Computed values

Ta<sub>4</sub>NbMoC<sub>3</sub> [P3m1, No. 156]; GGA-PBEsol (remark: without LO-TO splitting); highest phonon wavenumber at q = 0 (without LO–TO splitting): 670 cm-1